Simulation summary

According to r2SCAN, the (11-20) surface of PdCu (space group R-3m) (9.4 Å film) has a work function φ of 4.6 eV.

According to PBEsol, the (11-20) surface of Nb4AlC2P (space group P-6m2) (7.9 Å film) has a work function φ of 3.8 eV.

At the r2SCAN level, a (1 0 1)-oriented surface of tetragonal Mg3Au2In intermetallic (space group #123) (12.5 Å film) shows a work function φ of 3.9 eV.

According to r2SCAN+SOC, a (11-20)-oriented surface of rhombohedral BaPd2Au intermetallic (space group #166) (11.6 Å film) has a work function φ of 3.6 eV.

According to r2SCAN, a thin film exposing the (101) face of Rh5Al intermetallic (about 11 Å thick ({331} on the underlying cubic axes)) has a work function φ of 4.5 eV.

At the r2SCAN level, the (001) surface of TaPt (space group Cmcm) (13.4 Å film) shows a work function φ of 5.0 eV.

According to N12, the (0 1 0) orthorhombic lanthanum platinum copper germanide La2PtCuGe4 surface (space group #38) (4.3 Å film) has a work function φ of 3.1 eV.

According to rev-vdW-DF2, the (001) surface of Pt4In (space group Imma) (13.9 Å film) has a work function φ of 5.0 eV.

At the PBEsol level, a (1 0 0)-oriented surface of tetragonal MnFe2Ni intermetallic (space group #139) (5.2 Å film) (remark: doubtful) shows a work function φ of 4.6 eV.

At the PBEsol level, a (11-20)-oriented surface of hexagonal UCuGa intermetallic (space group #194) (6.9 Å film) shows a work function φ of 3.9 eV.

At the SG4 level, the (11-20) hexagonal titanium palladium nitride Ti2PdN surface (space group #194) (7.4 Å film) shows a work function φ of 3.4 eV.

According to PBEsol, a (11-20)-oriented surface of trigonal RhCo3Ni2 intermetallic (space group #156) (3.8 Å film) has a work function φ of 4.6 eV.

According to optB88-vdW, a (1 0 1)-oriented surface of tetragonal MoPt3Cu2 intermetallic (space group #123) (8.0 Å film) has a work function φ of 5.2 eV.

According to TM, a nanosheet of monoclinic hafnium tantalum tin selenide HfTaSnSe6 (space group #8) (1 layer) (remark: doubtful) has a work function φ of 5.2 eV.

According to GAM, the (100) surface of LaZnAs2 (space group P4/nmm) (8.1 Å film) has a work function φ of 3.7 eV.

At the PBEsol level, a (1 0 0)-oriented surface of monoclinic Sr4Sn2Bi5 intermetallic (space group #10) (16.0 Å film) shows a work function φ of 4.1 eV.